DFT results

According to r2SCAN on r2SCAN+rVV10 geometries, a C atom (bonded to H and 2 C; the 2nd highest in binding energy of 3 such; one of 6 alike) of gaseous triphenylbismuth (BiPh3) (isolated gas-phase molecule) has a Bader charge of C (ground state) of -0.05 e and a Bader charge of C (with the core hole, counting its charge) of -1.24 e.
According to r2SCAN on r2SCAN+rVV10 geometries, a C atom (in a molecule with no bond to the surface; bonded to H, O and C) of intact adsorbed butanal on α-cristobalite SiO$_2$(101) surface with 4.9 single silanol groups per nm² (adsorbed at an areal density of 0.61/nm²) (remark: at best metastable, as a reacted form is lower; less sure, as electrons probably drifted into a level that the hole pulls down) has a Bader charge of C (with the core hole, counting its charge) of -0.03 e and an adsorbate's gain of Bader electrons with the core hole (which overstates the charge transfer) of 0.14.
At the r2SCAN on r2SCAN+rVV10 geometries level, a C atom (in C2H4O; bonded to 3 H and C) of reacted MeCHO (turned into C2H6NO (with NH2 from the slab, on Si)) on β-Si$_3$N$_4$(0001) surface with 6.0 NH$_2$ and 6.0 NH groups per nm² (adsorbed at an areal density of 0.67/nm²) (remark: other products may be lower) shows a Bader charge of C (ground state) of 0.00 e, a Bader charge of C (with the core hole, counting its charge) of -1.11 e and an adsorbate's gain of Bader electrons with the core hole (which overstates the charge transfer) of 0.23.
At the r2SCAN on r2SCAN+rVV10 geometries level, a C atom (in C4H9S; bonded to 3 H and C) of reacted BuSH (split into C4H9S (on Mo) and H (on Mo)) on p(2×1)-O/Mo(110) (0.5 ML, threefold hollow) (adsorbed at an areal density of 0.89/nm²) (remark: other products may be lower; the hole is probably overscreened in this small cell) shows a Bader charge of C (with the core hole, counting its charge) of -1.09 e and an adsorbate's gain of Bader electrons with the core hole (which overstates the charge transfer) of 0.31.
According to r2SCAN on r2SCAN+rVV10 geometries, a C atom (in C6H18N3Ti; bonded to 3 H and N; C-N 1.44 Å) of the adsorbed product of the step Ti(NMe2)4 → Ti(NMe2)3* + NMe2* on clean (0001) surface of ruthenium (adsorbed at an areal density of 0.99/nm²) (remark: the product may have lower forms) has a Bader charge of C (ground state) of 0.39 e.
At the r2SCAN on r2SCAN+rVV10 geometries level, a C atom (bonded to O and 2 C) of intact adsorbed hexafluoroacetylacetone (enol) on bare TiN(100) (coverage 0.86 per nm²) (remark: at best metastable, as a reacted form is lower) shows a Bader charge of C (ground state) of 0.48 e, a Bader charge of C (with the core hole, counting its charge) of -0.54 e and an adsorbate's gain of Bader electrons with the core hole (which overstates the charge transfer) of 0.70.
According to r2SCAN, the $\mathrm{Zn_{Si}}$ defect in 4H-silicon carbide (4H polytype, charge -2, on the Si site with 4 C at 1.89 to 1.90 Å, atom: C with 3 Si at 1.82 Å and 1 Zn at 2.03 Å, 2.0 Å from the defect) has a Bader charge of C (ground state) of -2.62 e and a change in the Bader charge of C (from the perfect crystal) of 0.15 e.
At the r2SCAN (VASP) level, C interstitial at the (111) ISF in silver (space group Fm$\bar{3}$m) shows a Bader charge of C (on the lowest site in the fault) of -0.7 e, a shortest C-Ag distance (on the lowest site in the fault) of 2.177 Å, a Bader charge of C (far from the fault) of -0.7 e, a shortest C-Ag distance (far from the fault) of 2.175 Å and a relaxation volume (far from the fault) of 10.7 Å³.
According to r2SCAN on r2SCAN+rVV10 geometries, a C atom (bonded to H, 2 C and Co, and to Ti of the surface; C-C 1.45 Å, C-Co 2.00 Å, C-surface Ti 2.45 Å) of intact adsorbed CoCp2 on bare C54-TiSi2(001) (coverage 0.64 per nm²) (remark: the thin slab distorts; the surface is metastable, as it has a lower form; partly dissociated, with a bond stretched by over 18%) has a Bader charge of C (ground state) of -0.32 e, a Bader charge of C (with the core hole, counting its charge) of -1.25 e and an adsorbate's gain of Bader electrons with the core hole (which overstates the charge transfer) of 0.68.
According to r2SCAN on r2SCAN+rVV10 geometries, a C atom (bonded to H and 3 F) of intact adsorbed CHF3 on clean (0001) face of Al$_2$O$_3$ in the alpha phase (adsorbed at an areal density of 0.73/nm²) has a Bader charge of C (ground state) of 1.71 e.
According to r2SCAN on r2SCAN+rVV10 geometries, a C atom (bonded to H and 2 C; one of 2 alike) of intact adsorbed thiophene on hydroxylated m-HfO$_2$($\bar{1}$11) with terminal and bridging OH coverages of 2.3 and 2.3 nm⁻² (adsorbed at an areal density of 0.76/nm²) has a Bader charge of C (ground state) of 0.01 e, a Bader charge of C (with the core hole, counting its charge) of -1.20 e, an adsorbate's gain of Bader electrons with the core hole (which overstates the charge transfer) of 0.12 and a range of the initial-state C 1s shifts over the like atoms (highest less lowest) of 0.06 eV.
At the r2SCAN on r2SCAN+rVV10 geometries level, a C atom (bonded to 3 H and N; one of 3 alike) of intact adsorbed NMe3 on clean (111) surface of rhodium (adsorbed at an areal density of 1.01/nm²) shows a Bader charge of C (ground state) of 0.26 e, a Bader charge of C (with the core hole, counting its charge) of -0.80 e and an adsorbate's gain of Bader electrons with the core hole (which overstates the charge transfer) of 0.40.
According to r2SCAN on r2SCAN+rVV10 geometries, a C atom (bonded to 3 H and C; one of 2 alike) of intact adsorbed iPrOH on clean (010) face of orthorhombic NiSi (Pnma, shortest axis b) (adsorbed at an areal density of 0.89/nm²) (remark: the thin slab distorts; the surface is metastable, as it has a lower form) has a Bader charge of C (ground state) of 0.05 e and a range of the initial-state C 1s shifts over the like atoms (highest less lowest) of 0.16 eV.
At the r2SCAN on r2SCAN+rVV10 geometries level, a C atom (bonded to H and 2 C, and to Si of the surface) of intact adsorbed Pt(MeCp)Me3 on bare Si(100) slab with p(2×2) dimer buckling (adsorbed at an areal density of 0.85/nm²) (remark: partly dissociated, with a bond stretched by over 18%; at best metastable, as a reacted form is lower) shows a Bader charge of C (ground state) of -0.67 e, a Bader charge of C (with the core hole, counting its charge) of -1.40 e and an adsorbate's gain of Bader electrons with the core hole (which overstates the charge transfer) of 0.25.
According to r2SCAN, one C atom captured by the Al monovacancy in trinickel aluminide (space group Pm$\bar{3}$m) (C coordinated by 6 Ni) (remark: run without spin, though r2SCAN would give the crystal moments) has a Bader charge of C of -0.85 e and a Bader volume of C of 7.1 Å³.
At the r2SCAN on r2SCAN+rVV10 geometries level, a C atom (bonded to 3 H and N; one of 6 alike) of intact adsorbed SiH(NMe2)3 on bare, unpassivated (110) RuAl (adsorbed at an areal density of 1.00/nm²) (remark: at best metastable, as a reacted form is lower) shows a Bader charge of C (ground state) of 0.24 e and a range of the initial-state C 1s shifts over the like atoms (highest less lowest) of 0.23 eV.
According to r2SCAN on r2SCAN+rVV10 geometries, a C atom (bonded to 3 H and C) of intact adsorbed EtOH on bare, unpassivated (10$\bar{1}$0) GaN (adsorbed at an areal density of 1.01/nm²) (remark: at best metastable, as a reacted form is lower) has a Bader charge of C (ground state) of 0.04 e, a Bader charge of C (with the core hole, counting its charge) of -1.11 e and an adsorbate's gain of Bader electrons with the core hole (which overstates the charge transfer) of 0.13.
At the r2SCAN on r2SCAN+rVV10 geometries level, a C atom (bonded to 3 H and N; one of 2 alike) of intact adsorbed SiMe3(NMe2) on anatase TiO$_2$(001) hydroxylated to 4.7 terminal OH groups/nm² (adsorbed at an areal density of 0.78/nm²) (remark: the real surface's full reconstruction is left out; at best metastable, as a reacted form is lower) shows a Bader charge of C (ground state) of 0.33 e, a Bader charge of C (with the core hole, counting its charge) of -0.79 e and an adsorbate's gain of Bader electrons with the core hole (which overstates the charge transfer) of 0.14.
According to r2SCAN on r2SCAN+rVV10 geometries, a C atom (in C2H5Zn; bonded to 2 H, C and Zn) of reacted ZnEt2 (split into C2H5Zn (on Ir) and C2H5 (on Ir)) on clean (111) surface of iridium (adsorbed at an areal density of 0.98/nm²) (remark: other products may be lower) has a Bader charge of C (ground state) of -0.27 e, a Bader charge of C (with the core hole, counting its charge) of -1.12 e and an adsorbate's gain of Bader electrons with the core hole (which overstates the charge transfer) of 0.61.
At the r2SCAN on r2SCAN+rVV10 geometries level, a C atom (in CH3; bonded to 3 H, and to 3 W of the surface) of reacted SiMe3(NHSiMe3) (split into C5H16NSi2 (on W) and CH3 (on W)) on clean (110) surface of tungsten (adsorbed at an areal density of 0.88/nm²) (remark: other products may be lower) shows a Bader charge of C (ground state) of -0.64 e, a Bader charge of C (with the core hole, counting its charge) of -1.31 e and an adsorbate's gain of Bader electrons with the core hole (which overstates the charge transfer) of 0.65.
According to r2SCAN, C on In's site at the antiphase boundary on (110) in InP (space group F-43m) (after sliding sideways from the ideal structure, charge +1) has a Bader charge of C (on the site nearest the fault plane) of -1.12 e, a distance from C to its nearest atom (on the site nearest the fault plane) of 1.956 Å, a Bader charge of C (far from the fault) of -0.98 e and a distance from C to its nearest atom (far from the fault) of 1.985 Å.
According to r2SCAN on r2SCAN+rVV10 geometries, a C atom (bonded to 3 H and In; one of 3 alike) of intact adsorbed InMe3 on bare, unpassivated (100) MgO (adsorbed at an areal density of 0.71/nm²) has a Bader charge of C (ground state) of -0.47 e, a Bader charge of C (with the core hole, counting its charge) of -1.21 e, an adsorbate's gain of Bader electrons with the core hole (which overstates the charge transfer) of 0.12 and a range of the initial-state C 1s shifts over the like atoms (highest less lowest) of 0.10 eV.
According to r2SCAN on r2SCAN+rVV10 geometries, a C atom (in C8H8O2Ru; bonded to 2 H and 2 C; one of 2 alike) of reacted tricarbonyl(1,3-cyclohexadiene)ruthenium (split into C8H8O2Ru (on Cu) and CO (on Cu)) on clean (111) surface of copper (adsorbed at an areal density of 1.14/nm²) (remark: other products may be lower) has a Bader charge of C (ground state) of 0.03 e.
According to r2SCAN on r2SCAN+rVV10 geometries, a C atom (bonded to O and Co, and to Ni of the surface; one of 2 alike) of intact adsorbed CoCp(CO)2 on bare, unpassivated (110) NiAl (adsorbed at an areal density of 1.08/nm²) has a Bader charge of C (ground state) of 0.73 e, a Bader charge of C (with the core hole, counting its charge) of 0.04 e and an adsorbate's gain of Bader electrons with the core hole (which overstates the charge transfer) of 1.05.